Simulation summary

BiAg3O4 (P-43m) | MACE-MPA-0 (machine-learned potential) | compression modulus 62 GPa
SnMnSb2O8 (Cmmm) | r²SCAN (remark: not the ground state) | compression modulus 184 GPa
Cu3SnO4 (Pc) | MACE-MPA-0 (machine-learned potential) (remark: doubtful: it relaxed to a cell whose proportions differ from the given one's by over 8%) | compression modulus 67 GPa
Pt2TaLi (P4/mmm) | PBEsol | compression modulus 149 GPa
Pd5La (F-43m), on the lattice of LaCu5 | HSE06 | compression modulus 238 GPa
Cu3Pd5 (I4mm), on the lattice of Ag5Cu3 | PET-MAD-S 1.6 (machine-learned potential) | compression modulus 92 GPa
Co3FeB4 (Pm) | PET-OMat-S (machine-learned potential) | compression modulus 291 GPa
NbTaSr4O9 (P3c1) | PET-OMat-S (machine-learned potential) | compression modulus 95 GPa
Ni5Fe2Cr (I4/mmm) | MEAM (force field) | compression modulus 185 GPa
Nb4Ag3 (P6/mmm) | PBEsol | compression modulus 173 GPa
Ni2PtCo3Fe2 (Cmmm) | PBEsol | compression modulus 234 GPa
FeCoNi6 (Pmm2) | MEAM (force field) | compression modulus 185 GPa
BeZnSeTe (P3m1) | SevenNet-l3i5 (machine-learned potential) | compression modulus 52 GPa
Ga2AuBa (Cmcm), on the lattice of BaCuGa2 | r²SCAN | compression modulus 75 GPa
Nb7Ta2 (C2/m), at 2 GPa | HSE06 | compression modulus 194 GPa
GaBiSeO6 (P312), on the lattice of BiGaTeO6 | PBEsol | compression modulus 109 GPa